SevenNet-0 (machine-learned potential) predicts that ScTiCo4 (F-43m) has a lowest optical phonon at the zone centre (negative if imaginary) of 106.1 cm⁻¹.